Computed values

According to HSE06, Hg2Pb5S4Se3 (R3m) (remark: doubtful) has a CBM effective mass of 0.19 m_e. At the PBEsol level, CsZnAs (P-6m2, hexagonal) shows a heat of formation of -0.42 eV/atom.